Computed values

ZrO₂, polar orthorhombic Pca21 structure, O sublattice 3.12% vacant with no charge compensation, epitaxially constrained to the polar phase's -2% biaxially strained (001) plane, in its own most stable orientation, Zr₃₂O₆₂ cell | HSE06 on r²SCAN+rVV10 geometries (remark: not checked against measurements) | energy referenced to the polar Pca21 film -16.6 meV per formula unit
Sn-substituted ZrO₂ (monoclinic, P21/c) with a Sn cation fraction of 6.25%, coherent with the (111) plane of the polar phase at +2% biaxial strain, in its own most stable orientation, one SQS supercell (Zr₃₀Sn₂O₆₄) | r2SCAN meta-GGA (remark: not checked against measurements) | energy referenced to the polar Pca21 film -7.8 meV per formula unit
t-phase ZrO₂ (P42/nmc) with 6.25% Ga (cation-site basis) and 1.56% compensating O vacancies (O-site basis), coherent with the (111) plane of the polar phase at 0% biaxial strain, in its own most stable orientation, one SQS supercell (Zr₃₀Ga₂O₆₃) | DFT (PBEsol) (remark: the same calculation in r2SCAN+rVV10 missed its lab check) | energy referenced to the polar Pca21 film -1.9 meV per formula unit
Ce-doped t-ZrO₂ (P42/nmc, 12.5% Ce on cation sites), coherent with the (001) plane of the polar phase at +2% biaxial strain, in its own most stable orientation, one SQS supercell (Zr₂₈Ce₄O₆₄) | DFT (PBEsol) (remark: the same calculation in r2SCAN+rVV10 missed its lab check; the tetragonal cell is distorted, and is tetragonal only on average) | energy referenced to the polar Pca21 film -21.0 meV per formula unit
tetragonal (P42/nmc) ZrO₂ with uncompensated O vacancies on 1.56% of the O sites, epitaxially constrained to the polar phase's -2% biaxially strained (111) plane, in its own most stable orientation, Zr₃₂O₆₃ cell | r²SCAN+rVV10 (remark: this method missed its lab check) | energy referenced to the polar Pca21 film 4.4 meV per formula unit
monoclinic (P21/c) HfO2 with La on 6.25% of the cation sites and compensating vacancies on 1.56% of the O sites, clamped to the polar phase's (111) plane at -3% biaxial strain, in its own lowest orientation, one quasi-random Hf30La2O63 cell | r²SCAN+rVV10 (remark: not checked against measurements) | energy referenced to the polar Pca21 film 22.0 meV per formula unit
t-phase HfO₂ (P42/nmc) with 6.25% Gd (cation-site basis) and 1.56% compensating O vacancies (O-site basis), coherent with the (001) plane of the polar phase at -1% biaxial strain, in its own most stable orientation, one SQS supercell (Hf₃₀Gd₂O₆₃) | DFT (PBEsol) (remark: the same calculation in r2SCAN+rVV10 missed its lab check; the tetragonal cell is distorted, and is tetragonal only on average) | energy referenced to the polar Pca21 film 37.0 meV per formula unit
ZrO₂ in the antipolar orthorhombic phase, space group Pbca (No. 61), +1% biaxial strain relative to the polar phase's (101) plane, lowest-energy orientation for this phase | r2SCAN meta-GGA (remark: not checked against measurements) | energy referenced to the polar Pca21 film -5.4 meV per formula unit